- crystalline Nb3TaC4 on amorphous ZrO2: r²SCAN with HSE06 band edges (remark: a learned potential made the glass; doubtful) Schottky barrier height for holes 3.728 eV
- crystalline Mo3Mg/a-HfO2 gate stack: r²SCAN with HSE06 band edges (remark: a learned potential made the glass; doubtful) Schottky barrier height for holes 4.092 eV
- crystalline W3TiN4/a-Al2O3 gate stack, with 4.5 O/nm² at the interface: r²SCAN with HSE06 band edges (remark: a learned potential made the glass; doubtful) Schottky barrier height for holes 3.499 eV
- AgIr/a-HfO2 gate stack: r²SCAN with HSE06 band edges (remark: a learned potential made the glass; doubtful) Schottky barrier height for holes 3.779 eV